DFT results

## NaLiAs2S4 (P1), (001) surface
DFT-r2SCAN results
remark: may be polar
surface energy per unit area: 0.22 J/m^2

## RhTaSi (Pnma), (0 1 2) surface plane
r²SCAN+rVV10 results
surface energy per unit area: 3.03 J/m^2

## wurtzite LiCl, (11-20) surface plane
r²SCAN+rVV10 results
surface energy per unit area: 0.33 J/m^2

## RhSc3O6 (R-3), (11-20) surface plane
DFT-r2SCAN results
remark: may be polar
surface energy per unit area: 1.74 J/m^2